Simulation summary

When a two-dimensional (2D) nanosheet of ordered GaTe0.5Se0.5 is calculated with HSE06@PBE, the computed band gap is 1.8 eV.
We ran GGA-PBEsol on SiO2 (P6222) (remark: doubtful) and found that its hole mass (harmonic mean over directions) is 2.678 m_e.
We ran DFT-LDA on TiS2 (P-3m1, no. 164) (ε_[11-20] = +1.5%, uniaxial) and found that its mean Fermi velocity is 3.434 10⁵ m/s, its energy relative to the unstrained cell is 1.839 meV/atom and its uniaxial stress, positive in tension is 2.271 GPa.
As measured, GeO2 (P3121) has a = 4.97, c = 5.65 Å (low-quartz structure, hexagonal) and a density of 4.2797 g/cm³ (quartz form, X-ray). When hexagonal GeO2 is calculated with DFT-LDA, the lattice constant a is 4.889 Å, the lattice constant c is 5.626 Å, the density is 4.476 g/cm³ and the mean distance to the nearest neighbour is 1.741 Å.
We ran r²SCAN+rVV10 on CdGa2SnO6 (P-6m2) (on the lattice of CdIn2SnO6) and found that its density of states within about 0.2 eV of the Fermi level is 0.086 states/eV per atom.
When CaHfO2S (P4/mmm, no. 123) is calculated with r²SCAN (remark: doubtful), the hole mass (harmonic mean over directions) is 1.651 m_e.
When CdSn2Se2Te (C2) (C2 order with 50% unlike pairs) is calculated with rev-vdW-DF2, the energy of formation is -0.4 eV per atom.
When GeSi2O6 (C2, no. 5) (ε_[001] = -2%, uniaxial) is calculated with GGA-PBE, the computed smallest direct gap is 4.758 eV.
We ran bond-order (force field) on zinc-blende GaAs (+3% shear deformation between [110] and [001]) and found that its lowest optical phonon at the zone centre (negative if imaginary) is 304.8 cm⁻¹.
When Na2HgO2 (I4/mmm, no. 139) is calculated with GLLB-SC, the computed smallest direct gap is 4.009 eV.
When YAl3O6 (C2/m, no. 12) (under biaxial strain of -1.2% in the (001) plane) is calculated with GLLB-SC, the computed band gap is 8.3 eV.
We ran vdW-DF-C09 on ordered Sn0.5Ge0.25Si0.25O2 (C2/m, no. 12) and found that its hole mass (harmonic mean over directions) is 2.335 m_e.